First-principles data

crystal & space group & system & functional & remark & result \\
\hline
Ti2RuSi2 & - & (100)-oriented slab, thickness ≈ 9 Å, indices referred to the ordered cell, Ta substituted for the outermost Ti & DFT-PBEsol & - & density of states within about 0.2 eV of the Fermi level 0.510 states/eV per atom \\
CaZn2Ga3 & P6/mmm, No. 191 & - & DFT-r2SCAN & - & lattice constant a 5.582 Å; lattice constant c 4.138 Å \\
TiNb2Si6 & C222, No. 21 & In-for-Si substitution (next to 4 Nb, 9 Si and 1 Ti), substituted fraction x = 1/24 & DFT-HSE06 & - & density of states within about 0.4 eV of the Fermi level 0.223 states/eV per atom \\
LaCuO3 & R-3c & Cl substituting for O, 1 in 24 & MS0 & doubtful: it includes the strain energy of another functional's geometry & substitution energy 2.43 eV \\
Mg4IrRh3 & R-3m, No. 166 & Al-for-Mg substitution (next to 3 Ir and 5 Rh), substituted fraction x = 1/16 & DFT-HSE06 & - & substitution energy -1.90 eV \\
TaW3Mo2N6 & P3m1, No. 156 & neutral vacant N site (site 3 of 6), 48-atom supercell, referenced to the pure elements & DFT-PBEsol & - & formation energy 1.53 eV \\
ScPt3Al2 & P6_3/mmc, No. 194 & (10-10) slab, 3.7 Å thick film & DFT (LDA) & - & work function 4.43 eV \\
B2 RhAl & - & Ti-for-Al substitution, substituted fraction x = 1/16 & DFT-r2SCAN & - & lattice constant a 2.986 Å; mean distance from the doped site to its 8 nearest neighbours 2.594 Å; change in volume per atom 0.833 % \\
Ti2Co & Fd-3m & - & OFR2 & - & density of states within about 0.4 eV of the Fermi level 1.195 states/eV per atom \\
W5Mo & C2/m, No. 12 & (100) slab, 18.9 Å thick film & EAM (force field) & - & surface energy 3.08 J/m² \\
Ti2RhSi2 & P4/mbm, No. 127 & Ge-for-Si substitution, substituted fraction x = 1/12 & DFT-HSE06 & - & substitution energy 0.61 eV \\
MgScRh4 & F-43m & - & PBEsol+DMFT & - & largest lasting moment of a d shell in the paramagnet 0.073 μB; largest instantaneous moment of a d shell 1.214 μB \\
BaIrGa2 & R-3m, No. 166 & (11-20) slab, 4.3 Å thick film & DFT-HSE06 & - & calculated band gap 0.00 eV \\
Mg3Y3Rh2Zn & P31m, No. 157 & Hf-for-Y substitution, substituted fraction x = 1/9 & DFT-HSE06 & doubtful: it includes the strain energy of another functional's geometry & substitution energy 0.66 eV \\
BaLa2RuO6 & R-3, No. 148 & - & PBEsol+DMFT & - & largest lasting moment of a d shell in the paramagnet 1.735 μB; largest instantaneous moment of a d shell 2.098 μB \\
BaCu2Se2 & P-3m1, No. 164 & (11-20) slab, 6.3 Å thick film & DFT-PBEsol & - & electron affinity 2.31 eV \\
LiBeAs & P6_3mc, No. 186 & (11-20) slab, 7.7 Å thick film & HISS & - & calculated band gap 1.76 eV \\
Hf2Zr3SSe9 & Cm & - & r2SCAN+D3(BJ) & - & formation energy -1.60 eV per atom \\
modified spinel Zn2SiO4 & - & Bi-for-Si substitution, substituted fraction x = 1/4 & DFT-r2SCAN & - & net spin moment of the cell 0.969 μB; largest spin moment on one atom 0.260 μB \\
Fe4PdNi5 & Pmmm & - & DFT-HSE06 & doubtful: it relaxed to a cell whose proportions differ from the given one's by over 8% & density of states within about 0.4 eV of the Fermi level 0.347 states/eV per atom; spin polarisation near the Fermi level -35.21 %; largest spin moment on one atom 3.453 μB \\
Ta5Nb2Co6 & R-3m, No. 166 & (10-11) slab, 8.4 Å thick film & DFT-r2SCAN & - & mean distance to the nearest neighbour 2.494 Å; distance between the film's outermost nuclei 7.609 Å; shortest distance between two atoms 2.368 Å \\
Sn2Te2Se & R-3m & - & DFT-r2SCAN & - & density of states within about 0.2 eV of the Fermi level 0.421 states/eV per atom \\
Ca2AuGa & P4/mmm, No. 123 & (110) slab, 5.0 Å thick film & DFT (LDA) & doubtful & density of states within about 0.2 eV of the Fermi level 0.443 states/eV per atom \\
Mo2IrPt5 & Amm2, No. 38 & - & DFT-HSE06 & doubtful: it includes the strain energy of another functional's geometry & energy of mixing from MoIr3 and MoPt3 in the P63/mmc structure 32.13 meV/atom \\